According to r2SCAN+rVV10, a gain peak (mostly the Si-O stretch of O bonded to Mg and Si) in the infrared difference spectrum (after less before, reacting groups only, field normal to the surface, 20 cm-1 line width) of the step Mg-O-H* + Hf(NMe2)4 → Mg-O-Hf(NMe2)3* + HNMe2 (earlier: MgCp2 binds at O-H and loses Cp as CpH, then H2O replaces the grafted group's Cp with OH, releasing CpH) on Q³ α-cristobalite SiO2(101) surface (4.9 SiOH nm⁻²) (1.6 nm² supercell) (remark: such values missed their lab check in r2SCAN+rVV10; other bonds also changed, which the equation doesn't show; the product may have lower forms) has a harmonic frequency of 1116 cm-1.

According to r2SCAN, C on O's site next to Zr on Hf's site in HfO2 in Pca21 (charge -2, at a 4-fold site of O, C1 symmetry, local vibrational mode: the only one) (remark: its lab check passed, but had no case like this) has a harmonic vibrational frequency of 860 cm-1 and a harmonic wavenumber ν̃ with the defect's carbon-12 atom replaced by carbon-13 of 833 cm-1.

At the rev-vdW-DF2 level, the band of the bend of OH bonded to three Mo (the higher in wavenumber of 2 such; one mode per cell) at the reacting site after the step H2O → OH* + H* (H2O dissociates at a bond to H) on bare Mo(110) (1.1 nm² cell) (remark: such values missed their lab check in r2SCAN+rVV10; the product may have lower forms) shows a harmonic frequency of 588 cm-1.

At the r2SCAN+rVV10 level, the band of the antisymmetric B-H stretch of BH2 bonded to B (one mode per cell) at the reacting site after the step Si-H* + B2H6 → Si-B2H5* + H2 on Si(100)-(2×1), with one H on each dimer atom (1.2 nm² cell) (remark: the product may have lower forms) shows a harmonic frequency of 2674 cm-1, a Morse estimate of the anharmonic vibrational wave number of 2574 cm-1 and a harmonic wavenumber ν̃ of the deuterated analogue (D instead of H) of 2002 cm-1.